First-principles data

r2SCAN gives an O atom (bonded to 3 In and 1 Zn; 2.72 Å from the defect) at an O vacancy (charge 0; the missing O was bonded to 3 In and 1 Zn; nearest metals In at 2.2 Å, In at 2.3 Å, Zn at 2.4 Å, Zn at 3.2 Å and Zn at 3.2 Å) in amorphous In-Ga-Zn oxide (In:Ga:Zn = 2:1:3) (remark: such values missed their lab check; a learned potential made the glass; it may ionize in a larger cell; includes a lasting rearrangement of the glass) a ¹⁷O quadrupolar coupling constant C_Q of 2.97 MHz and an asymmetry parameter of the nuclear quadrupole interaction of 0.11.

r2SCAN gives an O atom (bonded to 3 In and 1 Zn; 3.96 Å from the defect) at an O vacancy (charge +2; the missing O was bonded to 3 In and 1 Zn; nearest metals In at 2.3 Å, In at 2.5 Å, In at 2.6 Å, In at 2.8 Å and Zn at 2.9 Å) in a-In-Zn-O (cation ratio In:Zn = 2:1) (remark: such values missed their lab check; a learned potential made the glass; includes a lasting rearrangement of the glass) a ¹⁷O quadrupolar coupling constant C_Q of 3.14 MHz and an asymmetry parameter of the nuclear quadrupole interaction of 0.66.

HSE06 on r²SCAN geometries predicts that an O atom (bonded to 1 In, 1 Ga and 1 Zn; 3.17 Å from the defect) at an O vacancy (charge 0; the missing O was bonded to 1 In, 1 Ga and 1 Zn; nearest metals Zn at 1.5 Å, Ga at 1.7 Å, In at 2.5 Å, In at 3.1 Å and Ga at 3.4 Å) in amorphous In-Ga-Zn oxide (In:Ga:Zn = 3:2:1) (remark: such values missed their lab check; a learned potential made the glass) has a ¹⁷O quadrupolar coupling constant C_Q of 5.12 MHz.

HSE06 on r²SCAN geometries gives an O atom (bonded to 1 Ga and 2 Zn; 3.51 Å from the defect) at an O vacancy (charge 0; the missing O was bonded to 2 Ga and 1 Zn; nearest metals Ga at 1.6 Å, Ga at 1.8 Å, Zn at 2.5 Å, Zn at 3.0 Å and Zn at 3.4 Å) in a-Ga-Zn-O (cation ratio Ga:Zn = 1:5) (remark: such values missed their lab check; a learned potential made the glass) a ¹⁷O quadrupolar coupling constant C_Q of 5.94 MHz.